Crystal  Symmetry  System  observed  Functional  Remark  Result
Fe2Pt3Co7  C2/m  -  -  HSE06  -  density of states N(E) averaged over approximately EF ± 0.4 eV 0.211 states/eV per atom; spin polarisation of the electronic states near the Fermi level -18.53 %; maximum atom-resolved spin moment 3.511 μ_B
Ag₂CuPbSe₄  No. 82  -  -  PBEsol  -  density of states N(E) averaged over approximately EF ± 0.2 eV 0.518 states/eV per atom
Sr4MgTe5  I4/mmm  -  -  r2SCAN  -  heat of formation -1.8 eV atom⁻¹
Bi₂RuAlO₆  No. 148  +1.5% biaxial strain in the (0001) plane  -  revTPSS  -  density of states N(E) averaged over approximately EF ± 0.2 eV 0.430 states/eV per atom; spin polarisation of the electronic states near the Fermi level -96.68 %; maximum atom-resolved spin moment 0.728 μ_B
VWTa₂C₄  No. 166  -  -  SCAN  doubtful: it includes the strain energy of another functional's geometry  heat of formation -0.3 eV atom⁻¹
Ba2BiSb3O8  Cm  -  -  MACE-MPA-0+D3(BJ) (machine-learned potential)  -  V/N 21 Å3/atom
Fe3Ni5  R-3m  +1.6% biaxial strain in the (0001) plane, other dimensions held  -  r2SCAN  -  density of states N(E) averaged over approximately EF ± 0.2 eV 0.893 states/eV per atom; spin polarisation of the electronic states near the Fermi level -68.71 %; maximum atom-resolved spin moment 2.972 μ_B; strain energy 8.026 meV/atom; mean biaxial stress (tension positive) 6.940 GPa
CdI2-type platinum diselenide  -  -  PtSe2 (1T, P-3m1): band gap = 0.62 eV (film, bilayer, scanning tunneling spectroscopy)  BLYP  -  computed VBM–CBM gap 0.0 eV